Simulation summary

SrCa2O3 in P-3m1 was studied in TPSS, where its direction-averaged hole mass m_h (harmonic mean) equals 0.841 m_e.